Formula & Symmetry & Case & Theory & Calculated band gap Eg [eV] & expt. \\
\hline
AlOI & #29 & - & GGA-PBE & 1.7 & - \\
Tl₂WSe₄ & #62 & - & HSE & 2.1 & - \\
Hf₂Au & #139 & - & GGA-PBE & 0.0 & - \\
BaSrNH & R3m & - & r²SCANh & 2.6 & - \\
CsGaSe₂-mC16 & #15 & - & HSEsol & 3.5 & - \\
VMoO₅ & #85 & - & r²SCAN+U+rVV10 & 1.6 & optical gap = 0.9 eV (direct allowed extrapolation, lower of two edges, photoacoustic spectroscopy) \\
LiBaInAs₂ & #119 & - & HSE & 0.9 & - \\
distorted antiperovskite Ca₃AsN & - & - & HSE & 1.7 & - \\
ZrPtH & #129 & - & GGA-PBEsol & 0.0 & - \\
PbBi2F8 & C2/m & - & HSE & 5.8 & - \\
LiFe₂P₂ & #115 & - & r²SCAN & 0.0 & - \\
Rb₂LiAlF₆ & #225 & - & HSE & 10.1 & - \\
Cr₂GaC MAX phase & - & spin polarization neglected & r²SCAN & 0.0 & Cr2GaC (Cr2AlC type, P63/mmc): band gap = 0 eV (a metal, no gap) \\
CsCuS & Cmcm & - & HSE & 2.6 & - \\
Ca8Mg8Ti3Si5O32 & Pm & - & r²SCANh & 6.2 & - \\
AgHgSbTe₃ & #9 & - & HSE & 1.1 & - \\
Na2BaSn & P63mc & - & HSE & 0.5 & - \\
NaMoO₂ & #2 & start: r²SCAN & GW (G₀W₀@r²SCAN) & 2.0 & - \\
Li₅TiP₃ & #15 & - & r²SCANh & 1.3 & - \\
K₂GeF₆ & #164 & - & r²SCAN0 & 10.4 & - \\
KIO4 & I41/a & - & G0W0 with spin-orbit coupling & 5.8 & - \\
RbAg₃HgS₂ & #164 & - & r²SCAN & 0.7 & - \\
NaMgF3 & Cmcm & - & HSE & 9.3 & - \\
B1 NaI & - & - & HSE & 4.8 & band gap = 5.9 eV \\
Sr2NbMoO6 & P4/mcc & - & r²SCAN & 0.7 & - \\
monoclinic YO(OH) & - & - & HSE & 5.8 & - \\
ThCuSn & #194 & - & r²SCAN & 0.0 & - \\
RbSb(AsO₄)₂ & #147 & - & r²SCANh & 4.3 & - \\
K₄CoNiP₄ & #12 & - & r²SCAN+rVV10 & 0.7 & - \\
NaCrGe₂O₆ & #15 & - & r²SCAN+rVV10 & 2.6 & - \\
RaPbBr₄ & #166 & - & vdW-DF-cx & 3.5 & - \\
Ba₂FeRuO₆ & #225 & - & r²SCAN+U & 1.0 & - \\